According to DD-r2SCANH with spin-orbit coupling, defect chalcopyrite mercury gallium telluride has a DD-r2SCANH minimum direct gap minus fundamental gap of 0.00 eV.
At the r2SCAN+rVV10 level, BaLaCuSe3 (space group Pnma) shows a mean atomic volume of 26.2 Å3/atom.
At the the study of adsorption in HSE06+D4 (starting from r2SCAN's structures) level, the (010) surface of Ca2LaFe2GaO8 (space group Pmc21) (slab: large) shows an OH adsorption energy (HSE06+D4) of 0.08 eV.
According to HSE, MgSnAsP (space group I2_12_12_1) has a calculated smallest direct gap of 1.72 eV and a calculated energy gap including spin-orbit interaction of 1.66 eV.